LaY5P2As4 (space group C2/m, No. 12)
functional: DFT-r2SCAN
mean separation ⟨d⟩ between lanthanum and its 6 closest neighbors: 2.986 Å
mean separation ⟨d⟩ between yttrium and its 6 closest neighbors: 2.909 Å

LaY5PSb5 (space group Cm, No. 8)
functional: DFT-r2SCAN
mean separation ⟨d⟩ between lanthanum and its 6 closest neighbors: 3.171 Å
mean separation ⟨d⟩ between yttrium and its 6 closest neighbors: 3.080 Å